First-principles data

crystal	case	method	remark	+2/+1 trap level above the Si₀.₂₅Ge₀.₇₅ valence band edge [eV]	+2/0 trap level above the Si₀.₂₅Ge₀.₇₅ valence band edge [eV]	+1/0 trap level above the Si₀.₂₅Ge₀.₇₅ valence band edge [eV]
O vacancy with added 2 H near the interface of SiO2 on relaxed Si0.25Ge0.75(001)	in the amorphous SiO₂, 0.0 Å away from interface 1	TASK	one site in one model; one charge is only metastable; the passivant doesn't stay bonded at the defect; the same calculation in HSE06 missed its lab check	-0.49	-2.30	-4.11